the reaction Ru(chd)(CO)3* → Ru(cyclo[CH2CHCHCHCHCH])(CO)3* + H* on Ru(10-15), chd: 1,3-cyclohexadiene by RPBE//rev-vdW-DF2 (remark: this method puts whole depositions too far uphill) → reaction energy for separately adsorbed reactants and products -0.76 eV
the reaction COH* → OH* + C* on Mo(110) by optB88-vdW//rev-vdW-DF2 (remark: not checked against measurements) → reaction energy for separately adsorbed reactants and products -1.47 eV
dissociation step *CFCO → *CF + *CO on the (211) facet of Rh by rev-vdW-DF2 (remark: not checked against measurements) → reaction energy for separately adsorbed reactants and products -0.99 eV
surface reaction CH₃CH(CH₃)NC(CH₃)NC(CH₂)CH₂_ads → CH₃C(CH₃)NC(CH₃)NC(CH₂)CH₂_ads + H_ads on single-crystal Cu(111) by rev-vdW-DF2 (remark: not checked against measurements) → reaction energy for separately adsorbed reactants and products 0.71 eV
a-SiO₂ with an OH site density of 4.1 sites/nm², reaction O-H* + Ru(EtCp)2 → O-Ru(EtCp)* + EtCpH (Ru(EtCp)2 = bis(ethylcyclopentadienyl)ruthenium) at a full inhibitor layer of butyl(dimethylamino)dimethylsilane (bound by SiMe2(nBu)(NMe2) + H* → SiC6H15* + C2H7N; 2.1 per nm²), lateral cell area: 1.45 nm² by rev-vdW-DF2//r2SCAN+rVV10 (remark: not checked against measurements; one patch of a glass that a learned potential made; the slab has a lower form) → ΔEr for forming the adsorbed products from the non-interacting reactants 1.50 eV
reaction MoHCp2* → MoH(Cp)* + (Cp)* on Mo/N-terminated β-Mo2N(001) by optB88-vdW//rev-vdW-DF2 (remark: this method puts whole depositions too far uphill) → reaction energy for separately adsorbed reactants and products -0.45 eV
surface reaction Al(CH₃CH(CH₂)CH₃)2F(ads) → Al(CH₃CH(CH₂)CH₃)F(ads) + CH₃CH(CH₂)CH₃(ads) on NiAl(110) with mixed Al/Ni termination by RPBE//rev-vdW-DF2 (remark: this method puts whole depositions too far uphill) → reaction energy for separately adsorbed reactants and products 0.07 eV
2×1 reconstruction of the clean Si(001) surface, reaction Si4H10(g) → Si2H5* + Si2H5* (dissociative adsorption; the two halves go to facing atoms of two dimer rows) at whichever two nearby dimer atoms give the lowest path (bare Si and bare Si), 2.36 nm² slab cell by RPBE//r2SCAN+rVV10 (remark: not checked against measurements; a state with two lone dangling bonds may have a lower, spin-polarized form) → product energy referenced to the separated reactants -1.08 eV
native copper oxide modeled as Cu₂O(100) with 5.6 bridging OH nm⁻², reaction O-H* + AlMe2(OiPr) → O-AlMe(OiPr)* + CH4 (AlMe2(OiPr) = isopropoxodimethylaluminium), lateral cell area: 1.43 nm² by r2SCAN+rVV10 (remark: not checked against measurements) → ΔEr for forming the adsorbed products from the non-interacting reactants -2.48 eV, reaction energy to the fully separated products, referenced to the separated reactants -2.25 eV, energy of the separated products relative to the separated reactants, with surface annealing -2.62 eV, energy cost of desorbing the volatile by-product 0.23 eV
cyclopentadienyl transfer from adsorbed Al(N(CH₃)₂)(Cp) to the Al/Sc-terminated Al₃Sc(111) surface to leave adsorbed Al(N(CH₃)₂) by optB88-vdW//rev-vdW-DF2 (remark: this method puts whole depositions too far uphill) → reaction energy for separately adsorbed reactants and products -0.28 eV
loss of one Br atom from adsorbed TiBr₂ to the surface, forming TiBr* and Br*, on Al-terminated Al₃Ti(110) by rev-vdW-DF2 (remark: this method puts whole depositions too far uphill; the program warned about an electronic state) → reaction energy for separately adsorbed reactants and products 0.60 eV
a-HfO₂ with an OH site density of 6.7 sites/nm², reaction O-H* + HfCp(NMe2)3 → O-Hf(C5H5)(NMe2)2* + HNMe2 (HfCp(NMe2)3 = (cyclopentadienyl)tris(dimethylamido)hafnium) at a full inhibitor layer of benzenethiol (bound by PhSH + OH* → C6H5S* + H2O; 4.2 per nm²), less one molecule per cell,, lateral cell area: 1.19 nm² by HSE06-D3(BJ)//r2SCAN+rVV10 (remark: not checked against measurements; a surface atom is drawn up, over an unknown barrier; one patch of a glass that a learned potential made) → ΔEr for forming the adsorbed products from the non-interacting reactants -0.85 eV, reaction energy to the fully separated products, referenced to the separated reactants -0.45 eV